According to scalar-relativistic r2SCAN, the Sb–Os pair (neutral atoms, isolated) (lowest electronic state found, classical scattering by the repulsive part of the potential, by centre-of-mass energy) (remark: not checked against measurements) has a momentum transfer cross-section σ_mt at a collision energy of 100 eV of 5.65 Å², a momentum transfer cross-section σ_mt at a collision energy of 300 eV of 3.71 Å², a momentum transfer cross-section σ_mt at a collision energy of 1000 eV of 2.14 Å² and a momentum transfer cross-section σ_mt at a collision energy of 3000 eV of 1.21 Å².

At the scalar-relativistic LDA level, the Fe–Co pair (neutral atoms, isolated) (lowest electronic state found, classical scattering by the repulsive part of the potential, by centre-of-mass energy) (remark: not checked against measurements) shows a momentum transfer cross-section σ_mt at a collision energy of 100 eV of 2.91 Å², a momentum transfer cross-section σ_mt at a collision energy of 300 eV of 1.87 Å², a momentum transfer cross-section σ_mt at a collision energy of 1000 eV of 1.03 Å² and a momentum transfer cross-section σ_mt at a collision energy of 3000 eV of 0.549 Å².

According to scalar-relativistic CCSD(T), the He–Pt pair (neutral atoms, isolated) (lowest electronic state found, classical scattering by the repulsive part of the potential, by centre-of-mass energy) (remark: not checked against measurements) has a momentum transfer cross-section σ_mt at a collision energy of 100 eV of 1.66 Å², a momentum transfer cross-section σ_mt at a collision energy of 300 eV of 0.905 Å², a momentum transfer cross-section σ_mt at a collision energy of 1000 eV of 0.400 Å² and a momentum transfer cross-section σ_mt at a collision energy of 3000 eV of 0.161 Å².

According to scalar-relativistic ωB97M-V, the Si–Mn pair (neutral atoms, isolated) (lowest electronic state found, classical scattering by the repulsive part of the potential, by centre-of-mass energy) (remark: not checked against measurements) has a momentum transfer cross-section σ_mt at a collision energy of 100 eV of 2.97 Å², a momentum transfer cross-section σ_mt at a collision energy of 300 eV of 1.77 Å², a momentum transfer cross-section σ_mt at a collision energy of 1000 eV of 0.833 Å² and a momentum transfer cross-section σ_mt at a collision energy of 3000 eV of 0.377 Å².

At the scalar-relativistic Hartree-Fock level, the Mo–Au pair (neutral atoms, isolated) (lowest electronic state found, classical scattering by the repulsive part of the potential, by centre-of-mass energy) (remark: not checked against measurements) shows a momentum transfer cross-section σ_mt at a collision energy of 100 eV of 5.30 Å², a momentum transfer cross-section σ_mt at a collision energy of 300 eV of 3.43 Å², a momentum transfer cross-section σ_mt at a collision energy of 1000 eV of 2.02 Å² and a momentum transfer cross-section σ_mt at a collision energy of 3000 eV of 1.13 Å².

At the scalar-relativistic Hartree-Fock level, the K–Sb pair (neutral atoms, isolated) (lowest electronic state found, classical scattering by the repulsive part of the potential, by centre-of-mass energy) (remark: not checked against measurements) shows a momentum transfer cross-section σ_mt at a collision energy of 100 eV of 4.92 Å², a momentum transfer cross-section σ_mt at a collision energy of 300 eV of 2.85 Å², a momentum transfer cross-section σ_mt at a collision energy of 1000 eV of 1.43 Å² and a momentum transfer cross-section σ_mt at a collision energy of 3000 eV of 0.702 Å².

At the scalar-relativistic LDA level, the Se–Br pair (neutral atoms, isolated) (lowest electronic state found, classical scattering by the repulsive part of the potential, by centre-of-mass energy) (remark: not checked against measurements) shows a momentum transfer cross-section σ_mt at a collision energy of 100 eV of 4.30 Å², a momentum transfer cross-section σ_mt at a collision energy of 300 eV of 2.63 Å², a momentum transfer cross-section σ_mt at a collision energy of 1000 eV of 1.43 Å² and a momentum transfer cross-section σ_mt at a collision energy of 3000 eV of 0.748 Å².

According to scalar-relativistic PBE0, the Sc–Ir pair (neutral atoms, isolated) (lowest electronic state found, classical scattering by the repulsive part of the potential, by centre-of-mass energy) (remark: not checked against measurements) has a momentum transfer cross-section σ_mt at a collision energy of 100 eV of 3.99 Å², a momentum transfer cross-section σ_mt at a collision energy of 300 eV of 2.64 Å², a momentum transfer cross-section σ_mt at a collision energy of 1000 eV of 1.51 Å² and a momentum transfer cross-section σ_mt at a collision energy of 3000 eV of 0.808 Å².

At the scalar-relativistic CCSD(T) level, an isolated pair of neutral Sc and Xe atoms (lowest electronic state found, classical scattering by the repulsive part of the potential, by centre-of-mass energy) (remark: not checked against measurements) shows a momentum transfer cross-section σ_mt at a collision energy of 100 eV of 5.18 Å², a momentum transfer cross-section σ_mt at a collision energy of 300 eV of 3.03 Å², a momentum transfer cross-section σ_mt at a collision energy of 1000 eV of 1.50 Å² and a momentum transfer cross-section σ_mt at a collision energy of 3000 eV of 0.751 Å².

At the scalar-relativistic PBE0 level, the N–Xe pair (neutral atoms, isolated) (lowest electronic state found, classical scattering by the repulsive part of the potential, by centre-of-mass energy) (remark: not checked against measurements) shows a momentum transfer cross-section σ_mt at a collision energy of 100 eV of 3.19 Å², a momentum transfer cross-section σ_mt at a collision energy of 300 eV of 1.85 Å², a momentum transfer cross-section σ_mt at a collision energy of 1000 eV of 0.873 Å² and a momentum transfer cross-section σ_mt at a collision energy of 3000 eV of 0.388 Å².

At the scalar-relativistic LDA level, an isolated pair of neutral C and Zn atoms (lowest electronic state found, classical scattering by the repulsive part of the potential, by centre-of-mass energy) (remark: not checked against measurements) shows a momentum transfer cross-section σ_mt at a collision energy of 100 eV of 2.01 Å², a momentum transfer cross-section σ_mt at a collision energy of 300 eV of 1.11 Å², a momentum transfer cross-section σ_mt at a collision energy of 1000 eV of 0.531 Å² and a momentum transfer cross-section σ_mt at a collision energy of 3000 eV of 0.219 Å².

At the scalar-relativistic r2SCAN level, an isolated pair of neutral O and La atoms (lowest electronic state found, classical scattering by the repulsive part of the potential, by centre-of-mass energy) (remark: not checked against measurements; the basis may hold a barely bound electron too tightly) shows a momentum transfer cross-section σ_mt at a collision energy of 3000 eV of 0.430 Å².